Q: What does RPBE give for ordered Sn0.5Si0.5Ge2N4 (Pm) (remark: doubtful: it includes the strain energy of another functional's geometry)?
A: The mixing energy relative to SnGe2N4 and SiGe2N4 in the P21/m structure is 47.28 meV/atom.